Simulation summary

Formula & Space group & Theory & Mean net atomic charge of Ba from Bader analysis [e] & Mean net atomic charge of Y from Bader analysis [e] & Mean net atomic charge of In from Bader analysis [e] \\
\hline
Ba-Y-In compound BaY4In5 & P4/mmm, no. 123 & r²SCAN & 1.07 & 1.42 & -1.35 \\